DFT results

1. GaAlBAs3 [P3m1], under 7.5 GPa pressure: PBEsol min. optical phonon freq. at Γ (imag. as negative) 49.23 cm-1, average κ_L at 300 K 26.52 W m⁻¹ K⁻¹, κ_L (⊥ c, 300 K) 30.65 W m⁻¹ K⁻¹, c-axis lattice thermal conductivity at 300 K 18.26 W m⁻¹ K⁻¹, mean phonon thermal conductivity κ_ph at 300 K, excluding phonon-isotope scattering 26.91 W m⁻¹ K⁻¹
2. ordered AcLuTe2.5S0.5 [Cm], -2.4% equibiaxial strain in (010), other strain components zero: r2SCAN min. optical phonon freq. at Γ (imag. as negative) 40.69 cm-1